First-principles data

With optB88-vdW//rev-vdW-DF2, we obtain for the reaction H2O* + Cl* → HCl* + OH* on Rh(211) precovered with 5.6 Cl per nm² (1.07 nm² cell) (remark: the same calculation in rev-vdW-DF2 missed its lab check on clean surfaces' barriers) an Ea relative to separately adsorbed reactants of 1.45 eV, an activation energy of the reverse reaction from the separately adsorbed products of 0.54 eV and a change in transition-state energy from the clean surface, with both energies relative to the gas of 1.13 eV.